First-principles data

amorphous phase of In-Ga-Zn-O with 2:3:1 cation stoichiometry, O atom (bonded to 2 In and 1 Ga; 2.95 Å from the defect) at an O vacancy (charge 0; the missing O was bonded to 1 In, 1 Ga and 1 Zn; nearest metals Ga at 1.4 Å, Zn at 2.0 Å, In at 2.0 Å, In at 3.3 Å and Zn at 3.4 Å)
functional: r2SCAN
remark: not checked against measurements; a learned potential made the glass; with the core hole its sign may differ
ΔE<sub>B</sub>(O 1s, initial state) with respect to the pristine-film O average: -0.16 eV
initial-state contribution to the O 1s binding energy shift, referenced to the same atom with no defect present: 0.26 eV

amorphous Al2O3 with 7.2 OH per nm², reaction O-H* + Ru(tmm)(CO)3 → O-Ru(CO)3(tmm·H)* (Ru(tmm)(CO)3 = tricarbonyl(trimethylenemethane)ruthenium) at a full inhibitor layer of acetic acid (bound by AcOH + OH* → C2H3O2* + H2O; 5.4 per nm²), less one molecule per cell,, 1.11 nm² cell
functional: HSE06-D3(BJ)//r2SCAN+rVV10
remark: not checked against measurements; one patch of a glass that a learned potential made; the reference layer relaxed to a lower form; the slab has a lower form
transition-state energy relative to the separated reactants: 1.39 eV
activation barrier relative to the adsorbed state: 2.00 eV
transition-state energy difference between the inhibited and uninhibited surfaces (inhibited − uninhibited, each at its best site): 0.74 eV
E(adsorbed products) − E(separated reactants): 0.96 eV

clean Co(0001) surface, reaction C6H17N2Si* + H2 → SiMe2(NMe2)2 + H* at a full inhibitor layer of bis(dimethylamino)dimethylsilane (bound by SiMe2(NMe2)2 → SiC6H17N2* + ½ H2; 0.7 per nm²), A = 1.47 nm², P = 10 Pa
functional: transition-state theory on r2SCAN+rVV10
remark: this method missed its lab check on layers' densities and losses; a higher saddle may lie on the way; includes a rearrangement of the surface
k<sub>B</sub> T² d ln k/dT for the reaction from the adsorbed state at 250 °C: 0.44 eV
log10(A / s⁻¹) for the reaction from the adsorbed state at 250 °C: 15.4
log10 of the first-order rate constant for reaction of the adsorbed species, in s⁻¹, at 250 °C: 11.2

hexagonal GaN, Cu<sub>Ga</sub>, M<sub>tot</sub> = 2 μ_B at q = 0, M<sub>tot</sub> = 1 μ_B at q = -1
functional: DD-r2SCAN
remark: such values missed their lab check
lattice relaxation energy in charge state 0, starting from the relaxed structure of charge state -1: 0.43 eV
electron–phonon coupling strength (Huang–Rhys factor) in charge state 0, from the geometry of charge state -1: 8.5
effective phonon energy ħΩ in charge state 0, along the 0/-1 configuration coordinate: 42 meV
lattice relaxation energy in charge state -1, starting from the relaxed structure of charge state 0: 0.47 eV
electron–phonon coupling strength (Huang–Rhys factor) in charge state -1, from the geometry of charge state 0: 9.0
effective phonon energy ħΩ in charge state -1, along the 0/-1 configuration coordinate: 43 meV

outward diffusion of C at the Si-terminated CoSi2(111) surface, 2.0 C atoms/nm², from its most stable site 2.58 to 5.16 Å deep to that up to 2.58 Å deep
functional: r2SCAN+rVV10 + harmonic transition-state theory on rescaled rev-vdW-DF2 geometries and vibrations
remark: not checked against measurements; the thin clean slab is slightly more stable with its upper planes slid; a whole plane shifted sideways, so it may depend on the slab's size; metastable, as a structure with a displaced host atom lies lower; the saddle leads to a state with a displaced host atom
decadic logarithm of the 200 °C rate coefficient in s⁻¹: 4.8
decadic logarithm of the 300 °C rate coefficient in s⁻¹: 6.3
decadic logarithm of the 400 °C rate coefficient in s⁻¹: 7.3

α-cristobalite SiO<sub>2</sub> (101) with silanol number α<sub>OH</sub> = 4.9 nm⁻² (single silanols), Cl atom (bonded to 2 Al) of intact adsorbed Al2Cl6, surface concentration Γ = 0.61 nm⁻²
functional: PBEsol ΔSCF on r2SCAN+rVV10 geometries
remark: not checked against measurements; partly dissociated, with a bond stretched by over 18%; at best metastable, as a reacted form is lower
Cl 2p3/2 XPS peak shift in binding energy, referenced to Cl with 2 bonded Al neighbours in Al<sub>2</sub>Cl<sub>6</sub> vapour: -1.36 eV

C<sub>2</sub>H<sub>5</sub>* → C<sub>2</sub>H<sub>4</sub>* + H* on Si/Ti-terminated Ti<sub>5</sub>Si<sub>3</sub>(0001)
functional: RPBE//rev-vdW-DF2
remark: not checked against measurements; its magnetic state may differ from rev-vdW-DF2's; the program warned about an electronic state
reaction energy for separately adsorbed reactants and products: -0.59 eV

MnP-type NiSi (space group Pnma), As<sub>Si</sub>
functional: r2SCAN
remark: not checked against measurements
lowest principal elastic dipole moment (positive sign: defect expands the lattice): 3.6 eV
intermediate principal elastic dipole component (sign convention: positive = expansive): 4.6 eV
largest principal value of the elastic dipole tensor (positive for lattice expansion): 4.9 eV

single Mo adatom on Ru(0001) with 0.25 ML Ag substituted into the top layer
functional: transition-state theory on PBEsol
remark: not checked against measurements; the added element's arrangement is assumed
jump rate per path along the easiest diffusion direction at 25 °C: 1.8e-25 s⁻¹
jump rate per path along the easiest diffusion direction at 100 °C: 5.6e-18 s⁻¹
jump rate per path along the easiest diffusion direction at 250 °C: 1.9e-09 s⁻¹
jump rate per path along the easiest diffusion direction at 400 °C: 0.00010 s⁻¹

tetragonal (P42/nmc) Hf0.5Zr0.5O2 with Y on 6.25% of the cation sites, Sc on 6.25% of the cation sites and compensating vacancies on 3.12% of the O sites, stress-free, one quasi-random Hf14Zr14Y2Sc2O62 cell
functional: PBEsol
remark: not checked against measurements
smallest of the three pseudocubic lattice parameters: 5.078 Å
second-longest pseudocubic lattice parameter: 5.078 Å
longest cell edge in the pseudocubic setting: 5.131 Å

amorphous In-Ga-Zn oxide (In:Ga:Zn = 4:1:1), In atom (neighbours O at 2.09, 2.09, 2.11, 2.14 and 2.17 Å; nearest metal In at 3.14 Å; 2.36 Å from the defect) at an O vacancy (charge +1; the missing O was bonded to 3 In and 2 Zn; nearest metals In at 2.4 Å, Zn at 2.4 Å, In at 2.5 Å, Zn at 2.5 Å and In at 2.6 Å)
functional: HSE06 on r2SCAN geometries
remark: a learned potential made the glass; it may ionize in a larger cell; this form is never the stable one in HSE06
s-projected atomic spin population (PAW sphere): 0.003 electrons
p spin population ρ<sub>p</sub> inside the atom's PAW sphere: 0.002 electrons
d contribution to the atomic spin moment inside the PAW sphere: 0.001 electrons

defect-free O site near the all-amorphous interface of SiO<sub>2</sub> on InGaZnO<sub>4</sub>, atomistic model 2, 5.7 Å into the amorphous SiO2 from interface 1, total charge +1, reaction: O-H → H on another O, sought towards the channel's middle
functional: HISS + transition-state theory with a kT/h prefactor
remark: one path at one site in one model; may include a change elsewhere in the stack; not checked against measurements
order of magnitude, log10(k/s⁻¹), of the forward rate with zero-point vibrational energy correction at 125 °C: 0.7
order of magnitude, log10(k/s⁻¹), of the forward rate with zero-point vibrational energy correction at 400 °C: 5.9
log10 of the ZPE-corrected reverse rate constant in s⁻¹ at 125 °C: -1.0
log10 of the ZPE-corrected reverse rate constant in s⁻¹ at 400 °C: 4.9